Calculations on Cu2MgSiS3Te (Cm) with DFT (r2SCAN) yield a mean distance from the Mg site to its 4 nearest neighbours of 2.556 Å.
Calculations on Cl₃Mg₃P (Pm) with DFT (r2SCAN) yield a mean distance from the Mg site to its 4 nearest neighbours of 2.457 Å.
With DFT (PBEsol), we obtain for Mg₄PbSe₃Te₂ (Cm) a mean distance from the Mg site to its 4 nearest neighbours of 2.674 Å.
With DFT (r2SCAN), we obtain for Hg₂Mg₄SSe₄Te (Cm) a mean distance from the Mg site to its 4 nearest neighbours of 2.599 Å.